{"compound": "dissociative electron ionisation of an isolated TeCl2 molecule giving neutral TeCl, Cl⁺ and 2 outgoing electrons", "method": "ωB97M-V//ωB97X-D3(BJ)", "remark": "not checked against measurements", "thermochemical reaction threshold ΔE(0 K) [eV]": 15.49}